* BaAgSb (I41md), (100) surface, 4.7 Å film: GGA-PBEsol calculated band gap 0.71 eV